{"compound": "MnPdSb4", "space_group": "P2/m", "system": "spins 90° spiral", "method": "DFT-HSE06", "average DOS within approximately ±0.4 eV of the Fermi level [states/eV per atom]": 0.356, "max. atomic spin moment m_s [μ_B]": 3.124}
{"compound": "Co4 Hf1 In4 Ni4 Zr3", "space_group": "P-43m", "method": "PBEsol+SOC", "average DOS within approximately ±0.4 eV of the Fermi level [states/eV per atom]": 0.825, "max. atomic spin moment m_s [μ_B]": 0.665, "max. abs. orbital moment on a single atom [μ_B]": 0.046}
{"compound": "FeCu2", "space_group": "Fmmm", "system": "+0.75% biaxial strain in the (001) plane", "method": "DFT-PBEsol", "remark": "not the ground state", "average DOS within approximately ±0.4 eV of the Fermi level [states/eV per atom]": 1.278, "max. atomic spin moment m_s [μ_B]": 2.101, "E_strain [meV per atom]": 0.659, "⟨σ_∥⟩ (tension positive) [GPa]": 0.975}
{"compound": "Sn2CuTe2F2", "space_group": "P-4m2", "method": "DFT-PBEsol", "remark": "doubtful", "average DOS within approximately ±0.4 eV of the Fermi level [states/eV per atom]": 0.391}